First-principles data

## product complex for the gas-phase abstraction reaction PtF6 + SiCl3 → PtF5 + SiCl3F, spin-1/2 state
ωB97X-D3(BJ) results
Pt–F separation for the bond that undergoes scission in the reaction: 3.89 Å
Mayer bond index of the Pt-F bond that the reaction cleaves: 0.00
Si–F separation for the bond created by the reaction: 1.56 Å
bond order (Mayer) of the Si–F bond formed on going from reactants to products: 1.25